Computed values

- TiW7 in Im-3m: PBEsol bulk modulus 298 GPa
- Nb4W5 in I4/mmm, no. 139: r²SCAN bulk modulus 251 GPa
- TiTa3Co2 in Fmm2, no. 42: r²SCAN bulk modulus 215 GPa
- PrTiSbO6 in P312, no. 149: r²SCAN bulk modulus 151 GPa
- Cu2InO4 in I41/a: r2SCAN+rVV10 bulk modulus 183 GPa
- TiNb4Mo3 in Pmmm: r²SCAN bulk modulus 200 GPa
- Ag3Tl3P2 in R-3m: r2SCAN+rVV10 bulk modulus 40 GPa
- Bi3SbTe6 in R3m: r2SCAN+rVV10 bulk modulus 30 GPa
- Sr3B2N4 in Pm-3m: r²SCAN bulk modulus 77 GPa
- TiFe14Ge in Cmmm, no. 65: r²SCAN bulk modulus 167 GPa
- Cs3SnTe3 in C2/c, no. 15: r2SCAN+rVV10 bulk modulus 13 GPa
- Y6BiSe3 in P21/m: r²SCAN bulk modulus 66 GPa
- K2TlGdI6 in C2, no. 5: r²SCAN bulk modulus 7 GPa
- Sb3TeS2 in P-3m1, no. 164: r2SCAN+D4 bulk modulus 33 GPa
- CuCd2GaSe4 in I-4: r2SCAN+rVV10 bulk modulus 63 GPa
- Hf2Zr8NiSb5 in I422: r²SCAN bulk modulus 124 GPa
- LiSmS2 in R-3m, no. 166: r²SCAN bulk modulus 49 GPa
- NaTaSb2 in R-3m, no. 166: r2SCAN+rVV10 bulk modulus 49 GPa
- Ba2Bi3 in Immm, no. 71: r²SCAN bulk modulus 35 GPa
- Ta2OsAl3 in P63/mmc, no. 194: r²SCAN bulk modulus 204 GPa
- CaNb4O8 in Cm, no. 8: r²SCAN bulk modulus 177 GPa
- CaFe3O5 in Cmcm, no. 63: r²SCAN bulk modulus 180 GPa
- Pr2Mn4Co13 in R3m, no. 160: r²SCAN bulk modulus 122 GPa
- Na3NiF6 (sodium hexafluoronickelate(III)) in P21/c, no. 14: r2SCAN+rVV10 bulk modulus 58 GPa